{"compound": "K2Cu9CdV6O26", "space_group": "Pm", "method": "harmonic phonons (r2SCAN+U, with PBEsol+U's Born charges)", "min ωph(q) over cell-doubling q (r2SCAN+U, < 0 if imaginary) [cm⁻¹]": -3, "max. phonon frequency at q = 0 (r2SCAN+U, without NAC) [cm⁻¹]": 951, "minimum Γ-point optical phonon frequency using r2SCAN with a Hubbard U correction (imaginary modes negative) [cm⁻¹]": 32, "maximum phonon frequency (r2SCAN+U) [cm⁻¹]": 990}